Computed values

- Ta2Zr4CN5 (P3m1), on the lattice of Ta2Mo4CN5: r²SCAN mean density of states in a window of roughly ±0.4 eV centred on E<sub>F</sub> 0.408 states/eV per atom
- TaPI (#187): GGA-PBE mean density of states in a window of roughly ±0.4 eV centred on E<sub>F</sub> 0.565 states/eV per atom
- RuCoNiAl6 (P-3m1), P-3m1 order with 33% unlike pairs: GGA-PBEsol mean density of states in a window of roughly ±0.4 eV centred on E<sub>F</sub> 0.515 states/eV per atom, relative energy vs. P3m1 ordering -0.456 meV per atom
- TaVCN (#157): revTPSS mean density of states in a window of roughly ±0.4 eV centred on E<sub>F</sub> 0.619 states/eV per atom
- NbW<sub>3</sub>S<sub>4</sub>Se<sub>4</sub> (#6): LAK mean density of states in a window of roughly ±0.4 eV centred on E<sub>F</sub> 0.223 states/eV per atom
- CuPt-type Ga<sub>2</sub>AsSb: r²SCAN mean density of states in a window of roughly ±0.4 eV centred on E<sub>F</sub> 0.035 states/eV per atom
- YRu<sub>4</sub>Al<sub>8</sub> (#139), on the lattice of YFe4Al8: GGA-PBEsol mean density of states in a window of roughly ±0.4 eV centred on E<sub>F</sub> 0.661 states/eV per atom
- HfZrTiN<sub>3</sub> (#187), -1% biaxial strain in the (0001) plane: GGA-PBE mean density of states in a window of roughly ±0.4 eV centred on E<sub>F</sub> 0.312 states/eV per atom, E<sub>strained</sub> − E<sub>unstrained</sub> 4.441 meV per atom, average in-plane stress (σ<sub>xx</sub> + σ<sub>yy</sub>)/2 (tensile > 0) -6.163 GPa
- Hf2Ta3WC6 (C2), +2% uniaxial strain along [100]: GGA-PBEsol mean density of states in a window of roughly ±0.4 eV centred on E<sub>F</sub> 0.306 states/eV per atom
- NbMo7N8 (P3m1): r²SCAN mean density of states in a window of roughly ±0.4 eV centred on E<sub>F</sub> 0.421 states/eV per atom
- Ta<sub>3</sub>Nb<sub>2</sub>VN<sub>6</sub> (#6), -3% biaxial strain in the (100) plane, other dimensions held: GGA-PBE mean density of states in a window of roughly ±0.4 eV centred on E<sub>F</sub> 0.116 states/eV per atom, E<sub>strained</sub> − E<sub>unstrained</sub> 51.79 meV per atom, average in-plane stress (σ<sub>xx</sub> + σ<sub>yy</sub>)/2 (tensile > 0) -27.73 GPa
- ZrNbTi<sub>2</sub>Ge<sub>2</sub>Si<sub>6</sub> (#5): r²SCAN mean density of states in a window of roughly ±0.4 eV centred on E<sub>F</sub> 0.265 states/eV per atom
- Hf5NbN6 (P-3m1), -0.5% biaxial strain in the (0001) plane: WC mean density of states in a window of roughly ±0.4 eV centred on E<sub>F</sub> 0.316 states/eV per atom
- Cd2AlO4 (Fd-3m): PBEsol+U (remark: doubtful) mean density of states in a window of roughly ±0.4 eV centred on E<sub>F</sub> 0.584 states/eV per atom
- HfNbTi2O8 (P-4m2): LAK (remark: doubtful) mean density of states in a window of roughly ±0.4 eV centred on E<sub>F</sub> 0.289 states/eV per atom, spin polarisation in the vicinity of the Fermi level 93.34 %
- beta-MnAu: AM05 mean density of states in a window of roughly ±0.4 eV centred on E<sub>F</sub> 0.586 states/eV per atom, largest atomic spin magnetic moment 3.898 μ_B; vs measured: MnAu (distorted CsCl type, P4/mmm): ordered moment 3.5 μB (for Mn)
- CrNbN<sub>2</sub> (#187), spins alternating (0001) planes: GGA-PBE mean density of states in a window of roughly ±0.4 eV centred on E<sub>F</sub> 0.641 states/eV per atom, largest atomic spin magnetic moment 0.000 μ_B
- LaIn<sub>6</sub> (#125), -1.5% uniaxial strain along [100]: WC mean density of states in a window of roughly ±0.4 eV centred on E<sub>F</sub> 0.267 states/eV per atom
- Sn<sub>2</sub>WMoS<sub>8</sub> (#25), -4.5% biaxial strain in the (100) plane, other dimensions held: rev-vdW-DF2 mean density of states in a window of roughly ±0.4 eV centred on E<sub>F</sub> 0.346 states/eV per atom
- TiAl<sub>5</sub> (#164): WC mean density of states in a window of roughly ±0.4 eV centred on E<sub>F</sub> 0.536 states/eV per atom
- W<sub>3</sub>TaS<sub>4</sub>Se<sub>4</sub> (#187): PBE+D3(BJ) (remark: doubtful) mean density of states in a window of roughly ±0.4 eV centred on E<sub>F</sub> 0.212 states/eV per atom
- Cu15Al4 (P4/mmm): r²SCAN mean density of states in a window of roughly ±0.4 eV centred on E<sub>F</sub> 0.299 states/eV per atom
- Fe<sub>2</sub>CoNi (#123): GGA-PBEsol (remark: doubtful) mean density of states in a window of roughly ±0.4 eV centred on E<sub>F</sub> 1.079 states/eV per atom, spin polarisation in the vicinity of the Fermi level -68.50 %
- Ge<sub>2</sub>Si<sub>5</sub>C<sub>5</sub> (#8), +3.38% shear strain between [010] and [100]: r2SCAN+D3(BJ) mean density of states in a window of roughly ±0.4 eV centred on E<sub>F</sub> 0.121 states/eV per atom, E<sub>strained</sub> − E<sub>unstrained</sub> 0.287 meV per atom, shear component of the stress tensor 0.141 GPa
- Ti3Ta3C4N2 (P4mm), +1.2% shear strain between [110] and [001]: optB88-vdW mean density of states in a window of roughly ±0.4 eV centred on E<sub>F</sub> 0.364 states/eV per atom
- Mg<sub>5</sub>Cu<sub>2</sub>O<sub>7</sub> (#12): GGA-PBEsol mean density of states in a window of roughly ±0.4 eV centred on E<sub>F</sub> 0.281 states/eV per atom, spin polarisation in the vicinity of the Fermi level -26.97 %, largest atomic spin magnetic moment 0.376 μ_B
- CoNi<sub>3</sub>Si<sub>8</sub> (#65): GGA-PBEsol mean density of states in a window of roughly ±0.4 eV centred on E<sub>F</sub> 0.210 states/eV per atom
- Tl-2201 (Tl2201) (#139): LDA+U (remark: doubtful) mean density of states in a window of roughly ±0.4 eV centred on E<sub>F</sub> 0.122 states/eV per atom
- Tl<sub>2</sub>Pb<sub>2</sub>CuO<sub>6</sub> (#139), on the lattice of Tl2Ba2CuO6: GGA-PBE mean density of states in a window of roughly ±0.4 eV centred on E<sub>F</sub> 0.086 states/eV per atom
- Mo3Sb7 (Im-3m): AM05 (remark: doubtful) mean density of states in a window of roughly ±0.4 eV centred on E<sub>F</sub> 0.720 states/eV per atom
- WReS3Se (P3m1): LDA mean density of states in a window of roughly ±0.4 eV centred on E<sub>F</sub> 0.516 states/eV per atom, largest atomic spin magnetic moment 0.000 μ_B
- MnFe<sub>2</sub>Pd<sub>4</sub>Ni<sub>5</sub> (#25), -2% biaxial strain in the (001) plane: LDA mean density of states in a window of roughly ±0.4 eV centred on E<sub>F</sub> 0.999 states/eV per atom, spin polarisation in the vicinity of the Fermi level -33.04 %, largest atomic spin magnetic moment 3.310 μ_B